DFT results

According to r²SCAN+rVV10 with HSE06 band edges, RbLuS2(0001) grown on rhombohedral Al2O3(0001) has a valence-band offset (RbLuS2 minus Al2O3) of 2.66 eV and a conduction-band offset (RbLuS2 minus Al2O3) of -2.30 eV.
According to r²SCAN+rVV10, PtCoO2(01-12)/LuVO4(100) (remark: this method failed a lab check: work of separation) has a work of separation of 1.24 J/m^2.
At the r²SCAN+rVV10 with HSE06 band edges level, LaOCl(001) grown on Ba2BiSbO6(11-20), coincidence cell 3 shows a valence-band offset (LaOCl minus Ba2BiSbO6) of -1.39 eV and a conduction-band offset (LaOCl minus Ba2BiSbO6) of 1.51 eV.
According to r²SCAN+rVV10, NbRh3(110)/La2Zr2O7(110) has a minimum distance across the interface d_min of 2.02 angstrom and an interfacial dipole energy of 1.35 eV.
According to r²SCAN+rVV10, Na(110)/TlBr(110) (remark: this method failed a lab check: work of separation) has a work of separation of 0.584 J/m^2.
According to r²SCAN+rVV10, CaCd2Sb2(10-11)/ZrGeO4(103) has a work of separation of 1.67 J/m^2, a minimum distance across the interface d_min of 2.18 angstrom and an interfacial dipole energy of -1.79 eV.
According to r²SCAN+rVV10, LaMg3(110)/Cd2GeAs4(001), coincidence cell 3 has a minimum distance across the interface d_min of 2.60 angstrom and an interfacial dipole energy of -0.796 eV.
At the r²SCAN+rVV10 with HSE06 band edges level, Ag(111)/single-layer WS2 (remark: this method failed a lab check: a barrier's change between two contacts, against spectra) shows an n-type barrier height of 0.414 eV and a p-type barrier height of 1.65 eV.
At the HSE06 with spin–orbit coupling level, GaSb/GaAs0.875Sb0.125 on GaAs0.4375Sb0.5625(110) shows a conduction-band offset (GaAs0.875Sb0.125 minus GaSb) of -0.711 eV, a valence-band offset (GaSb minus GaAs0.875Sb0.125) of 0.596 eV, a calculated energy gap of GaSb of 0.443 eV and a calculated energy gap of GaAs0.875Sb0.125 of 0.327 eV.
At the r2SCAN meta-GGA level, cubic Ni2HfGa [Fm-3m] shows a bulk modulus B0 of 176 GPa.
At the r²SCAN+rVV10 level, WC(11-20)/MgTi2O5(001), coincidence cell 2 (remark: this method failed a lab check: work of separation) shows a work of separation of 1.67 J/m^2.
At the r²SCAN+rVV10 level, I-42d MgGeAs2(110) on Fm-3m CaO(100) shows a work of separation of 0.537 J/m^2, a minimum distance across the interface d_min of 2.01 angstrom and an interfacial dipole energy of 1.97 eV.